First-principles data

CaLaCu2Si2Ge2 [No. 38], (1+1) SL
functional: r2SCAN
mean bond length at the Ge site for 3-fold coordination: 2.444 Å